Simulation summary

trigonal TiMoS3Se in P3m1
functional: r2SCAN+D3(BJ)
cell length a: 3.280 Å
c lattice constant: 12.29 Å
ρ_calc: 4.625 g cm⁻³
mean NN distance: 2.435 Å
min. Ti–1NN distance: 2.416 Å
distance from Ti to its farthest first-shell neighbor: 2.422 Å